Calculated properties

tetragonal Co$_{13}$La$_{6}$Sn (I4/mcm) by r2SCAN meta-GGA => electronic DOS at the Fermi energy 0.62 per eV per atom
LiCr(PO4)(OH) (P-1) by r2SCAN+U => 3d orbital population per Cr atom (occupied states) 4.0, Cr 3d-band center vs. VBM (occupied states) -2.25 eV, 1s orbital population per H atom (occupied states) 0.3, H 1s-band center vs. VBM (occupied states) -6.49 eV, 3p orbital population per P atom (occupied states) 1.0, P 3p-band center vs. VBM (occupied states) -6.02 eV